Crystal  Symmetry  Functional  Plasma frequency [eV]  Rms Fermi velocity [×10⁵ m/s]  Resistivity times mean free path [×10⁻¹⁶ Ω m²]  Lowest plasma frequency [eV]  Highest plasma frequency [eV]  Resistivity times mean free path along best axis [×10⁻¹⁶ Ω m²]
SrCrC (strontium chromium carbide)  P4/nmm, #129  r²SCAN+rVV10  2.18  3.09  33.4  0.68  2.63  23.4
Sr2Pd3AuGe4  P-4m2  DFT (r2SCAN)  4.94  6.64  13.9  3.21  5.61  10.6
Mg3Au4Zn7  C2/m  DFT (r2SCAN)  6.08  10.1  14.0  5.17  6.76  11.5
Ti4CoNi3 intermetallic  Pmma, #51  DFT (r2SCAN)  3.37  2.56  12.2  3.06  3.90  9.21
Ce2YNi2Si2  R-3m  DFT (r2SCAN)  2.03  2.12  29.6  1.92  2.08  28.5
La2NiAg  P4/mmm  DFT (r2SCAN)  4.76  4.31  10.2  4.65  4.81  9.86
MnCoAl12 intermetallic  Amm2, #38  DFT (r2SCAN)  2.46  3.60  33.4  1.58  3.26  21.0
LaPtCuSn2 intermetallic  P4/nmm, #129  DFT (r2SCAN)  4.95  7.38  15.5  3.97  5.38  13.1